First-principles data

crystal & space group & theory & remark & electron band mass [m₀] \\
\hline
Ba1 Cd1 F4 & Cmc21, #36 & vdW-DF3-opt2 & - & 0.56 \\
Cs2SrMnI2Br4 & I4/mmm & HSEsol & - & 0.51 \\
Ga4 Mg1 P4 S1 & R3m, #160 & LDA & - & 0.15 \\
Cs1 Li2 Rb1 Se2 & P4mm, #99 & LDA & - & 0.26 \\
La1 Na1 Se4 Sr2 & P2/m, #10 & MS0 & - & 0.51 \\
Ag1 Cs3 O2 & Ibam, #72 & r2SCAN & - & 0.70 \\
ordered Sc0.625Al0.375N & Pmmm, #47 & PBEsol & - & 0.19 \\
SiBiSe3 & P-31m & r2SCAN+D3(BJ) & - & 0.36 \\
Ag2 Cs1 Rb1 Te2 & P-3m1, #164 & MS-PBEl & - & 0.08 \\
SrThI6 & R-3 & SG4 & - & 1.54 \\
As1 P1 Sr3 & Pmmn, #59 & r2SCAN & - & 0.24 \\
B1 In2 P3 & I-4m2, #119 & rev-vdW-DF2 & doubtful: the gap is so narrow that the bands may be inverted & 0.26 \\
S7 Si2 Y2 & C2/m, #12 & r2SCAN & - & 0.44 \\
Na2 O4 Si1 Sr1 & I-42m, #121 & r2SCAN & - & 0.44 \\
MgZn3Ge4As8 & P1 & PBEsol & doubtful: the gap is so narrow that the bands may be inverted & 0.03 \\
Ca1 Ge2 O7 Zr1 & C2, #5 & N12 & - & 0.57 \\
Cs1 Li1 Na1 P1 & R3m, #160 & OFR2 & doubtful: the gap is so narrow that the bands may be inverted & 0.15 \\
Ag3 Al1 Ga2 Se6 & C2, #5 & rSCAN & - & 0.10 \\
Ag2 Ga1 Sc1 Se4 & I-4, #82 & r2SCAN & doubtful & 0.86 \\
Ba3CdO4 & Cmmm & PBEsol & - & 0.32 \\
Ga5 In2 N7 & I-4m2, #119 & PBEsol & - & 0.09 \\
Al1 As1 Ga1 In5 Sb6 & Cm, #8 & HISS & - & 0.05 \\
In2Ga2S3Te & Cm & rVV10 & - & 0.11 \\
Zn4S2SeTe & I-42m & r2SCAN & - & 0.16 \\